Formula; Space group; Case; Method; Result
ZrNbCu2Sn4; No. 8; P = 8 GPa; r2SCAN; volume per atom 18.2 Å^3/atom
RuI3; No. 193; +3% [0001]/[1-100] shear strain; rev-vdW-DF2; "near-Fermi-level density of states (DOS, window half-width ≈ 0.2 eV) 0.957 states/eV per atom; E_strained − E_unstrained 0.483 meV per atom; τ 0.173 GPa"